Simulation summary

- two-atom system of uncharged Kr and Hf in free space, unrestricted formalism, lowest electronic state obtained: scalar-relativistic r²SCAN N<sub>α</sub> − N<sub>β</sub> at R = 0.8 Å 0.00, N<sub>α</sub> − N<sub>β</sub> at R = 0.9 Å 0.00, N<sub>α</sub> − N<sub>β</sub> at R = 1 Å 0.00, N<sub>α</sub> − N<sub>β</sub> at R = 1.1 Å 2, N<sub>α</sub> − N<sub>β</sub> at R = 2.6 Å 2, N<sub>α</sub> − N<sub>β</sub> at R = 2.8 Å 2
- two-atom system of uncharged Se and W in free space, unrestricted formalism, lowest electronic state obtained: scalar-relativistic CCSD(T) (remark: less sure, as one determinant describes the pair poorly; unlike r2SCAN's) N<sub>α</sub> − N<sub>β</sub> at R = 2 Å 2, N<sub>α</sub> − N<sub>β</sub> at R = 2.2 Å 2
- two-atom system of uncharged Li and Pb in free space, unrestricted formalism, lowest electronic state obtained: scalar-relativistic r²SCAN N<sub>α</sub> − N<sub>β</sub> at R = 1.5 Å 3, N<sub>α</sub> − N<sub>β</sub> at R = 1.6 Å 3, N<sub>α</sub> − N<sub>β</sub> at R = 1.8 Å 3, N<sub>α</sub> − N<sub>β</sub> at R = 2 Å 3, N<sub>α</sub> − N<sub>β</sub> at R = 2.2 Å 3
- an isolated pair of neutral Ga and Xe atoms, lowest electronic state found, spin-unrestricted: scalar-relativistic PBE0 (remark: unlike r2SCAN's) N<sub>α</sub> − N<sub>β</sub> at R = 0.7 Å 1
- an isolated pair of neutral Ar and Fe atoms, lowest electronic state found, spin-unrestricted: scalar-relativistic Hartree-Fock (remark: unlike r2SCAN's) N<sub>α</sub> − N<sub>β</sub> at R = 0.3 Å 2, N<sub>α</sub> − N<sub>β</sub> at R = 1.3 Å 4, N<sub>α</sub> − N<sub>β</sub> at R = 1.4 Å 4, N<sub>α</sub> − N<sub>β</sub> at R = 1.5 Å 4, N<sub>α</sub> − N<sub>β</sub> at R = 1.6 Å 4
- an isolated pair of neutral Ga and Bi atoms, lowest electronic state found, spin-unrestricted: scalar-relativistic LDA (remark: unlike r2SCAN's) N<sub>α</sub> − N<sub>β</sub> at R = 0.4 Å 2, N<sub>α</sub> − N<sub>β</sub> at R = 0.45 Å 2, N<sub>α</sub> − N<sub>β</sub> at R = 0.5 Å 2, N<sub>α</sub> − N<sub>β</sub> at R = 0.6 Å 0.00
- two-atom system of uncharged Li and Cl in free space, unrestricted formalism, lowest electronic state obtained: scalar-relativistic Hartree-Fock (remark: unlike r2SCAN's) N<sub>α</sub> − N<sub>β</sub> at R = 0.1 Å 0.00, N<sub>α</sub> − N<sub>β</sub> at R = 0.2 Å 2
- two-atom system of uncharged He and La in free space, unrestricted formalism, lowest electronic state obtained: scalar-relativistic LDA (remark: unlike r2SCAN's) N<sub>α</sub> − N<sub>β</sub> at R = 2.8 Å 1, N<sub>α</sub> − N<sub>β</sub> at R = 3 Å 1, N<sub>α</sub> − N<sub>β</sub> at R = 3.25 Å 1
- two-atom system of uncharged Se and Pd in free space, unrestricted formalism, lowest electronic state obtained: scalar-relativistic PBE0 (remark: the basis may hold a barely bound electron too tightly; unlike r2SCAN's) N<sub>α</sub> − N<sub>β</sub> at R = 0.35 Å 2
- an isolated pair of neutral F and V atoms, lowest electronic state found, spin-unrestricted: scalar-relativistic LDA (remark: unlike r2SCAN's) N<sub>α</sub> − N<sub>β</sub> at R = 0.125 Å 0.00, N<sub>α</sub> − N<sub>β</sub> at R = 0.15 Å 0.00, N<sub>α</sub> − N<sub>β</sub> at R = 0.5 Å 2, N<sub>α</sub> − N<sub>β</sub> at R = 1.3 Å 2
- two-atom system of uncharged Zn and I in free space, unrestricted formalism, lowest electronic state obtained: scalar-relativistic r²SCAN N<sub>α</sub> − N<sub>β</sub> at R = 0.7 Å 1, N<sub>α</sub> − N<sub>β</sub> at R = 0.8 Å 1, N<sub>α</sub> − N<sub>β</sub> at R = 0.9 Å 1, N<sub>α</sub> − N<sub>β</sub> at R = 1 Å 1, N<sub>α</sub> − N<sub>β</sub> at R = 1.1 Å 1, N<sub>α</sub> − N<sub>β</sub> at R = 1.2 Å 1
- an isolated pair of neutral Al and Cl atoms, lowest electronic state found, spin-unrestricted: scalar-relativistic LDA (remark: unlike r2SCAN's) N<sub>α</sub> − N<sub>β</sub> at R = 0.6 Å 0.00
- two-atom system of uncharged Be and Bi in free space, unrestricted formalism, lowest electronic state obtained: scalar-relativistic ωB97M-V (remark: unlike r2SCAN's) N<sub>α</sub> − N<sub>β</sub> at R = 2.2 Å 1
- two-atom system of uncharged Te and Cs in free space, unrestricted formalism, lowest electronic state obtained: scalar-relativistic LDA (remark: unlike r2SCAN's) N<sub>α</sub> − N<sub>β</sub> at R = 0.6 Å 3
- two-atom system of uncharged Cl and Hg in free space, unrestricted formalism, lowest electronic state obtained: scalar-relativistic r²SCAN N<sub>α</sub> − N<sub>β</sub> at R = 2.2 Å 1
- two-atom system of uncharged Rb and Tc in free space, unrestricted formalism, lowest electronic state obtained: scalar-relativistic MP2 (remark: unlike r2SCAN's) N<sub>α</sub> − N<sub>β</sub> at R = 1.6 Å 2, N<sub>α</sub> − N<sub>β</sub> at R = 1.8 Å 2
- two-atom system of uncharged Rh and Tl in free space, unrestricted formalism, lowest electronic state obtained: scalar-relativistic MP2 (remark: unlike r2SCAN's) N<sub>α</sub> − N<sub>β</sub> at R = 1 Å 0.00, N<sub>α</sub> − N<sub>β</sub> at R = 1.1 Å 4, N<sub>α</sub> − N<sub>β</sub> at R = 1.2 Å 0.00
- two-atom system of uncharged B and As in free space, unrestricted formalism, lowest electronic state obtained: scalar-relativistic Hartree-Fock (remark: unlike r2SCAN's) N<sub>α</sub> − N<sub>β</sub> at R = 0.1 Å 2, N<sub>α</sub> − N<sub>β</sub> at R = 1.4 Å 2, N<sub>α</sub> − N<sub>β</sub> at R = 1.5 Å 2
- an isolated pair of neutral Y and Cs atoms, lowest electronic state found, spin-unrestricted: scalar-relativistic r²SCAN N<sub>α</sub> − N<sub>β</sub> at R = 3 Å 2, N<sub>α</sub> − N<sub>β</sub> at R = 3.25 Å 2
- two-atom system of uncharged F and Bi in free space, unrestricted formalism, lowest electronic state obtained: scalar-relativistic LDA (remark: unlike r2SCAN's) N<sub>α</sub> − N<sub>β</sub> at R = 0.25 Å 2, N<sub>α</sub> − N<sub>β</sub> at R = 0.35 Å 2
- two-atom system of uncharged Ag and Hg in free space, unrestricted formalism, lowest electronic state obtained: scalar-relativistic r²SCAN N<sub>α</sub> − N<sub>β</sub> at R = 1.6 Å 1, N<sub>α</sub> − N<sub>β</sub> at R = 1.8 Å 1, N<sub>α</sub> − N<sub>β</sub> at R = 2 Å 1, N<sub>α</sub> − N<sub>β</sub> at R = 2.2 Å 1, N<sub>α</sub> − N<sub>β</sub> at R = 2.4 Å 1, N<sub>α</sub> − N<sub>β</sub> at R = 2.6 Å 1
- two-atom system of uncharged Be and Ge in free space, unrestricted formalism, lowest electronic state obtained: scalar-relativistic r²SCAN N<sub>α</sub> − N<sub>β</sub> at R = 0.35 Å 0.00, N<sub>α</sub> − N<sub>β</sub> at R = 0.4 Å 0.00, N<sub>α</sub> − N<sub>β</sub> at R = 0.45 Å 0.00, N<sub>α</sub> − N<sub>β</sub> at R = 0.5 Å 0.00, N<sub>α</sub> − N<sub>β</sub> at R = 0.6 Å 0.00, N<sub>α</sub> − N<sub>β</sub> at R = 0.7 Å 0.00
- two-atom system of uncharged Co and La in free space, unrestricted formalism, lowest electronic state obtained: scalar-relativistic ωB97M-V (remark: unlike r2SCAN's) N<sub>α</sub> − N<sub>β</sub> at R = 0.6 Å 2
- an isolated pair of neutral Cu and Lu atoms, lowest electronic state found, spin-unrestricted: scalar-relativistic CCSD(T) (remark: unlike r2SCAN's) N<sub>α</sub> − N<sub>β</sub> at R = 1.8 Å 0.00
- an isolated pair of neutral Ar and Ca atoms, lowest electronic state found, spin-unrestricted: scalar-relativistic r²SCAN N<sub>α</sub> − N<sub>β</sub> at R = 4 Å 0.00
- two-atom system of uncharged Y and Ba in free space, unrestricted formalism, lowest electronic state obtained: scalar-relativistic LDA (remark: unlike r2SCAN's) N<sub>α</sub> − N<sub>β</sub> at R = 0.7 Å 1, N<sub>α</sub> − N<sub>β</sub> at R = 1.5 Å 3, N<sub>α</sub> − N<sub>β</sub> at R = 2.2 Å 1, N<sub>α</sub> − N<sub>β</sub> at R = 2.4 Å 1
- two-atom system of uncharged Ar and Se in free space, unrestricted formalism, lowest electronic state obtained: scalar-relativistic r²SCAN N<sub>α</sub> − N<sub>β</sub> at R = 1.8 Å 0.00, N<sub>α</sub> − N<sub>β</sub> at R = 2 Å 0.00, N<sub>α</sub> − N<sub>β</sub> at R = 2.2 Å 0.00, N<sub>α</sub> − N<sub>β</sub> at R = 2.4 Å 2, N<sub>α</sub> − N<sub>β</sub> at R = 2.6 Å 2, N<sub>α</sub> − N<sub>β</sub> at R = 2.8 Å 2
- two-atom system of uncharged Rh and Re in free space, unrestricted formalism, lowest electronic state obtained: scalar-relativistic r²SCAN (remark: spin-contaminated, so the true ground state's may differ) N<sub>α</sub> − N<sub>β</sub> at R = 0.8 Å 4, N<sub>α</sub> − N<sub>β</sub> at R = 2 Å 4, N<sub>α</sub> − N<sub>β</sub> at R = 2.2 Å 4
- two-atom system of uncharged Ar and Nb in free space, unrestricted formalism, lowest electronic state obtained: scalar-relativistic r²SCAN N<sub>α</sub> − N<sub>β</sub> at R = 1.2 Å 5, N<sub>α</sub> − N<sub>β</sub> at R = 1.3 Å 3, N<sub>α</sub> − N<sub>β</sub> at R = 1.4 Å 5, N<sub>α</sub> − N<sub>β</sub> at R = 1.5 Å 5, N<sub>α</sub> − N<sub>β</sub> at R = 1.6 Å 5, N<sub>α</sub> − N<sub>β</sub> at R = 1.8 Å 5
- two-atom system of uncharged Tc and Pt in free space, unrestricted formalism, lowest electronic state obtained: scalar-relativistic r²SCAN N<sub>α</sub> − N<sub>β</sub> at R = 0.4 Å 3, N<sub>α</sub> − N<sub>β</sub> at R = 0.45 Å 3, N<sub>α</sub> − N<sub>β</sub> at R = 0.5 Å 3, N<sub>α</sub> − N<sub>β</sub> at R = 0.6 Å 3, N<sub>α</sub> − N<sub>β</sub> at R = 0.7 Å 5, N<sub>α</sub> − N<sub>β</sub> at R = 0.8 Å 5
- an isolated pair of neutral Mg and Zr atoms, lowest electronic state found, spin-unrestricted: scalar-relativistic LDA (remark: unlike r2SCAN's) N<sub>α</sub> − N<sub>β</sub> at R = 1 Å 0.00, N<sub>α</sub> − N<sub>β</sub> at R = 1.4 Å 0.00, N<sub>α</sub> − N<sub>β</sub> at R = 1.5 Å 0.00, N<sub>α</sub> − N<sub>β</sub> at R = 1.8 Å 0.00
- two-atom system of uncharged Mo and Au in free space, unrestricted formalism, lowest electronic state obtained: scalar-relativistic r²SCAN N<sub>α</sub> − N<sub>β</sub> at R = 2.4 Å 5